First-principles data

Within r²SCAN, Li3AuS2 (#72) is found to have a formation energy of -1.17 eV atom⁻¹.